Computed values

## SiO2/4H-SiC(11-20) interface, Si atom (bonded to 3 C at 1.86 to 1.87 Å; 1.6 Å from the defect's centre; 0.8 Å into the 4H-SiC from the interface) at an O vacancy (charge +1; spin moment 1 μB; 0.6 Å into the amorphous SiO2 from the interface) in a stack
HSE06 results
remark: one small model of the interface
IAO partial charge on Si in the ground state: 0.91 e

## SiO2/GaN stack with interfaces on the polar GaN faces, Si atom (bonded to 3 O at 1.63 to 1.64 Å and 1 Si at 2.37 Å; 1.4 Å from the defect's centre; 2.6 Å into the amorphous SiO2 from the interface at the Ga face (0001) of GaN) at an O vacancy (charge 0; 2.5 Å into the amorphous SiO2 from the interface at the Ga face (0001) of GaN) in a stack
HSE06 results
remark: one small model of the interface
IAO partial charge on Si in the ground state: 1.38 e

## HfO2/SiO2/Si0.5Ge0.5(001) (channel strained to Si), Si atom (bonded to 3 O at 1.62 to 1.67 Å and 1 Si at 2.50 Å; 1.4 Å from the defect's centre; 2.4 Å into the amorphous SiO2 from the Si0.5Ge0.5/SiO2 interface at the channel's upper face) at an O vacancy (charge 0; 2.3 Å into the amorphous SiO2 from the Si0.5Ge0.5/SiO2 interface at the channel's upper face) in a stack
HSE06 results
remark: one small model of the interface; the alloy is an ordered stand-in
IAO partial charge on Si in the ground state: 1.38 e

## SiO2 on diamond(111), Si atom (bonded to 4 O at 1.60 to 1.63 Å; 4.6 Å into the amorphous SiO2 from the interface) in a stack
HSE06 results
remark: one small model of the interface
IAO partial charge on Si in the ground state: 1.86 e